Calculations on La substituting for Si close to the interface of SiO₂ with the polar 4H-SiC surfaces (0.9 Å deep in 4H-SiC from interface 2, SiO₂ on the (0001̄) C face, 4-fold C-coordinated site) with HSE06 (remark: one site in one model; a metastable level; includes a wider rearrangement of the stack; not converged with the cell's size; its depth differs with its charge; includes rebonding) yield an ε_vert(-2 → -3) − E_VBM of 4H-SiC of 3.40 eV, a lattice relaxation energy following the vertical -2 → -3 transition of 2.21 eV and a mass-weighted atomic displacement on charge capture or emission, ΔQ (-2/-3) of 39.2 amu^½ Å.